Calculated properties

* CrNbCSi (R3m, No. 160), -1.6% (0001) biaxial strain: DFT-r2SCAN DOS within ~0.2 eV of E_F 0.412 states/eV per atom, average electron speed at the Fermi level 4.632 10⁵ m/s, spin polarization near the Fermi level -10.29 %, largest local spin magnetic moment μ_spin 2.045 Bohr magnetons
* GeO2 (C2): DFT (LDA) formation energy from the elements -1.73 eV per atom [experiment: GeO2 (phase not stated): formation enthalpy = -580 kJ/mol (298 K)]